{"compound": "Al4InAs2Sb3", "space_group": "Cm", "method": "vdW-DF2", "remark": "doubtful: it includes the strain energy of another functional's geometry", "mixing enthalpy with respect to Cm In5As2Sb3 and Cm Al5As2Sb3 [meV atom⁻¹]": 7.373}
{"compound": "In4AlAs2Sb3", "space_group": "#8", "method": "DFT-LDA", "remark": "doubtful: it includes the strain energy of another functional's geometry", "mixing enthalpy with respect to Cm In5As2Sb3 and Cm Al5As2Sb3 [meV atom⁻¹]": 3.539}